Calculated properties

crystal, symmetry, system, theory, remark, result
rutile germania, #136, P(O), r2SCAN meta-GGA, -, "distance from the P atom to its nearest neighbour, O (charge +7) 1.51 Å; displacement of the P atom from the lattice site (charge +7) 1.65 Å"
rhombohedral BaTiO3, R3m, P on Ti's site, r2SCAN meta-GGA, this charge state isn't settled, "distance from the P atom to its nearest neighbour, O (charge 0) 1.54 Å; displacement of the P atom from the lattice site (charge 0) 0.51 Å"